Computed values

1. As vacancy near the Al2O3/Ga-terminated GaAs(001) interface, 1.7 Å into the GaAs from interface 1, its upper cation-terminated (001) face against Al2O3: HSE06 (remark: one site in one model; a metastable level; the defect moves or rebonds away from this site; this method missed its lab check) transition level above valence band of GaAs (-2/-3) 0.60 eV
2. As_Ga near the HfO2/GaAs(110) interface, depth 1.1 Å into GaAs from interface 2 (bottom GaAs(110)/HfO2 interface), bonded to 3 As and 1 O: r²SCAN (remark: one site in one model; one charge is only metastable; includes a wider rearrangement of the stack; the defect moves or rebonds away from this site; not converged with the cell's size; the same calculation in HSE06 missed its lab check) transition level above valence band of GaAs (-2/-3) 1.17 eV, transition level above valence band of GaAs (-2/-4) 1.20 eV, transition level above valence band of GaAs (-3/-4) 1.22 eV
3. near-interface H_i at the GaAs(001)/pseudomorphic Al0.25Ga0.75As interface, 0.1 Å into GaAs from interface 1, bonded to 1 As + 1 Ga at charge +1 and to 1 Ga at charge -1: r²SCAN (remark: one site in one model; a metastable level in HSE06; the same calculation in HSE06 missed its lab check) transition level above valence band of GaAs (0/-1) 0.24 eV
4. an As vacancy near the interface of pseudomorphic In0.5Ga0.5P on GaAs(001), 7.7 Å into the GaAs from interface 1, at a site bonded to 4 Ga: r²SCAN (remark: one site in one model; a metastable level in HSE06; the same calculation in HSE06 missed its lab check) transition level above valence band of GaAs (+1/0) 0.48 eV, transition level above valence band of GaAs (0/-1) 0.43 eV